First-principles data

r2SCAN+U run on Sr2Cr3O8 (P-1), at 600 K finished: percentage ratio of third-order to harmonic forces under classical thermal sampling = 21, percentage contribution of four-phonon processes to the scattering of heat-carrying phonons = 8, percentage of lattice thermal conductivity from wave-like tunnelling = 14
DFT (r2SCAN) run on wolframite-type ScNbO4, at 600 K finished: percentage ratio of third-order to harmonic forces under classical thermal sampling = 21, percentage contribution of four-phonon processes to the scattering of heat-carrying phonons = 8, percentage of lattice thermal conductivity from wave-like tunnelling = 19